First-principles data

1. BaPbMnSe3 (Cmcm, no. 63): r2SCAN magnetic transition temperature from mean-field theory (MFT) 136 K, θCW -169 K, magnon bandwidth 16 meV, speed of the fastest magnons 10 km s⁻¹, lowest magnon velocity 0.36 km s⁻¹
2. BaPb2MnCl8 (P2/m, no. 10): r2SCAN+U+rVV10 magnetic transition temperature from mean-field theory (MFT) 2.5 K, θCW -3.8 K, magnon bandwidth 0.32 meV
3. MgCrB4 (Pbam, no. 55): r2SCAN magnetic transition temperature from mean-field theory (MFT) 1230 K, θCW -1100 K
4. BaCr2Nb2O11 (C2, no. 5): r2SCAN+U magnetic transition temperature from mean-field theory (MFT) 20 K, θCW 6.1 K, magnon bandwidth 16 meV, speed of the fastest magnons 4.2 km s⁻¹